Calculations on Ru₂GaBi(001) (P2₁, No. 4) (15.2 Å thick film) with GGA-PBE (remark: doubtful: it includes the strain energy of another functional's geometry) yield a surface energy γ of 0.58 J/m².
Calculations on scheelite-type PbWO₄(001) (9.0 Å thick film) with GGA-PBEsol yield a surface energy γ of 0.33 J/m².
Calculations on the (101) surface of TlInSe2 (I4/mcm) (7.6 Å film) with r2SCAN+rVV10 (remark: doubtful: it includes the strain energy of another functional's geometry) yield a surface energy γ of 0.63 J/m².
Calculations on the (110) surface of B2 TiZn (Pm-3m) (13.1 Å film) with MACE-MPA-0 (machine-learned potential) yield a surface energy γ of 1.63 J/m².